KH2PO3Te (Cm), +2.4% uniaxial strain along [010] by DFT-PBEsol → elastic strain energy 1.197 meV atom⁻¹, uniaxial normal stress (compression negative) 1.054 GPa
Pb₃HfNb₂O₉ (Cmmm), -3% equibiaxial strain in (001) by DFT-r2SCAN → density of states within about 0.4 eV of the Fermi energy 0.291 states/eV per atom
KMgF₃ fluoroperovskite, +0.5% equibiaxial strain in (110) by RPBE → elastic strain energy 0.168 meV atom⁻¹, average in-plane normal stress (+ tensile, − compressive) 0.614 GPa
YSc₂In₂N₅ (R3m), +3% equibiaxial strain in (0001) by DFT-PBE → cell volume per atom 13.3 Å³/atom